We ran r2SCAN on Na2CuRhCl6 [R3] and found that its energy above the convex hull is 41 meV per atom, its cohesive energy is 3.20 eV atom⁻¹ and its calculated density is 3.40 g/cm3.